Simulation summary

| formula | symmetry | functional | result |
|---|---|---|---|
| BrH2LaS2 | P21/m, No. 11 | r2SCAN shifted to the HSE06 gap | n(0) 2.08; high-frequency relative permittivity 4.33; refractive index at 589 nm 2.15; birefringence Δn at long wavelengths 0.024; birefringence value (Δn) at λ = 589 nm 0.032; Abbe number (νd) 22 |
| C13H13F3O2 | P-1 | r2SCAN+rVV10 shifted to the HSE06 gap | n(0) 1.65; high-frequency relative permittivity 2.73; refractive index at 589 nm 1.68; birefringence Δn at long wavelengths 0.193; birefringence value (Δn) at λ = 589 nm 0.213; Abbe number (νd) 36 |
| FSe2 | P1, No. 1 | r2SCAN+rVV10 shifted to the HSE06 gap | n(0) 2.95; high-frequency relative permittivity 8.72; refractive index at 589 nm 3.22; birefringence Δn at long wavelengths 0.687; birefringence value (Δn) at λ = 589 nm 0.373; direct optical absorption onset E_onset at 1 μm⁻¹ 1.71 eV |
| CrMn3O6 | R-3, No. 148 | r2SCAN+U shifted to the HSE06 gap | n(0) 2.50; high-frequency relative permittivity 6.23; refractive index at 589 nm 2.93; birefringence Δn at long wavelengths 0.029; birefringence value (Δn) at λ = 589 nm 0.288; direct optical absorption onset E_onset at 1 μm⁻¹ 2.11 eV |